Simulation summary

According to ωB97M-V//ωB97X-D3(BJ), the SiH3⁻ + SiH3SiH fragmentation channel of gas-phase SiH(SiH3)2⁻ (remark: not checked against measurements) has a dissociation energy at 0 K of 3.25 eV. According to ωB97M-V//ωB97X-D3(BJ), the gas-phase dissociation AlH(NHMe)⁻ → AlH⁻ + NHMe (remark: not checked against measurements) has a dissociation energy at 0 K of 3.61 eV. According to ωB97M-V//ωB97X-D3(BJ), the gas-phase reaction InBr2⁻ → InBr + Br⁻ (remark: not checked against measurements) has a dissociation energy at 0 K of 1.46 eV. At the ωB97M-V//ωB97X-D3(BJ) level, the gas-phase dissociation Si(CH2Ph)Cl3⁻ → Si(CH2Ph)Cl2 + Cl⁻ (remark: not checked against measurements) shows a dissociation energy at 0 K of 1.68 eV. At the ωB97M-V//ωB97X-D3(BJ) level, the gas-phase unimolecular decomposition of the CoI(CO) cation to the CoI cation and neutral CO (remark: not checked against measurements; a ground state's spin is unsure) shows a dissociation energy at 0 K of 1.47 eV. According to ωB97M-V//ωB97X-D3(BJ), bond cleavage in isolated Mo(C2H4)(CO)⁻ giving Mo(C2H4)⁻ + CO (remark: not checked against measurements; a ground state's spin is unsure; spin-contaminated) has a dissociation energy at 0 K of 1.24 eV. According to ωB97M-V//ωB97X-D3(BJ), the gas-phase dissociation AsH2(OMe)⁺ → AsH(OMe) + H⁺ (remark: not checked against measurements) has a dissociation energy at 0 K of 7.23 eV. At the ωB97M-V//ωB97X-D3(BJ) level, the gas-phase dissociation HfMe(NMe2)2⁻ → Hf(NMe2)2⁻ + CH3 (remark: not checked against measurements) shows a dissociation energy at 0 K of 3.17 eV. According to ωB97M-V//ωB97X-D3(BJ), the gas-phase fragmentation of precursor ion [WH2F]⁺ to rearranged product ion [WH2]⁺ by neutral loss of F (remark: not checked against measurements) has a dissociation energy at 0 K of 5.67 eV. According to ωB97M-V//ωB97X-D3(BJ), the gas-phase dissociation VOBr3⁻ → VOBr2⁻ + Br (remark: not checked against measurements; unsure, as CCSD(T) disagrees) has a dissociation energy at 0 K of 3.06 eV. At the ωB97M-V//ωB97X-D3(BJ) level, the gas-phase reaction LaOCl⁻ → LaO + Cl⁻ (remark: not checked against measurements) shows a dissociation energy at 0 K of 2.29 eV. According to ωB97M-V//ωB97X-D3(BJ), the gas-phase reaction SF3⁻ → SF2 + F⁻ (remark: not checked against measurements) has a dissociation energy at 0 K of 2.06 eV.